Computed values

[r²SCAN] amorphous GaZnO_x (Ga/Zn = 1/1), 36 Zn atoms, quenched structure 6, no defects (remark: not checked against measurements; a learned potential made the glass): standard deviation over atoms of the initial-state Zn 1s shift = 0.25 eV, lowest initial-state Zn 1s binding-energy shift (relative to their mean) = -0.42 eV, highest initial-state Zn 1s binding-energy shift (relative to their mean) = 0.81 eV